Computed values

InGa3TeSe3 (P3m1, No. 156), +1.5% isotropic strain within the (0001) plane / PBE0 / calculated energy gap: 1.5 eV